Computed values

r²SCAN+rVV10 gives HfSe3 (P21/m) a total magnetic moment per atom of 0.00 μB/atom. r2SCAN meta-GGA predicts that LaScCCl2 (P21/m) has a total magnetic moment per atom of 0.00 μB/atom. r2SCAN meta-GGA gives Nb10O23 (C2/m) a total magnetic moment per atom of 0.03 μB/atom. r2SCAN meta-GGA predicts that Ca3CdO4 (C2/m) has a total magnetic moment per atom of 0.00 μB/atom. r2SCAN meta-GGA gives MnReO5 (I-4) a total magnetic moment per atom of 0.00 μB/atom. r²SCAN+rVV10 predicts that SnO (P4/ncc) has a total magnetic moment per atom of 0.00 μB/atom. r²SCAN+rVV10 gives K2Ag2PdTe3 (P4/nmm) a total magnetic moment per atom of 0.00 μB/atom. r2SCAN meta-GGA gives K3Ba70(BO3)24P23 (P-3) a total magnetic moment per atom of 0.00 μB/atom. r2SCAN meta-GGA predicts that Fe3Al2CO2 (P-3m1) (remark: the magnetic order is undecided) has a total magnetic moment per atom of 1.10 μB/atom. r²SCAN+U+rVV10 predicts that CuFe3(PO4)4 (Pm) has a total magnetic moment per atom of 0.12 μB/atom. r2SCAN meta-GGA gives Lu2Y2ScGe3 (R-3m) a total magnetic moment per atom of 0.00 μB/atom. r²SCAN+U predicts that KV15F48 (P-1) (remark: the magnetic order is undecided) has a total magnetic moment per atom of 0.41 μB/atom. r²SCAN+rVV10 gives BiSc2SbO8 (P2/c) a total magnetic moment per atom of 0.00 μB/atom. r2SCAN meta-GGA predicts that TlLuCl6 (R-3) has a total magnetic moment per atom of 0.00 μB/atom. r2SCAN meta-GGA gives YBiOS2 (P4/nmm) a total magnetic moment per atom of 0.00 μB/atom. PBE0 predicts that ilmenite-type ZnTiO3 (R-3) has a total magnetic moment per atom of 0.00 μB/atom. r2SCAN meta-GGA gives BaAl2O4 (P212121) a total magnetic moment per atom of 0.00 μB/atom. r2SCAN meta-GGA predicts that β′-MoO3 (P21/c) has a total magnetic moment per atom of 0.00 μB/atom. r²SCANh predicts that Ba6Mo5O20(BO3) (P-1) (remark: the magnetic order is undecided) has a total magnetic moment per atom of 0.03 μB/atom. r²SCAN+U gives Ca8Cr7VO32 (I222) (remark: the magnetic order is undecided) a total magnetic moment per atom of 0.02 μB/atom. r2SCAN meta-GGA predicts that Y3IrGe2 (Pnma) has a total magnetic moment per atom of 0.06 μB/atom. r²SCAN+U gives Ni8Ge8Te7SeO48 (P312) a total magnetic moment per atom of 0.00 μB/atom. r²SCAN+rVV10 predicts that BaTa10W12As4 (P4/mmm) has a total magnetic moment per atom of 0.00 μB/atom. r2SCAN meta-GGA predicts that Li4RhH4F (I4/m) has a total magnetic moment per atom of 0.00 μB/atom.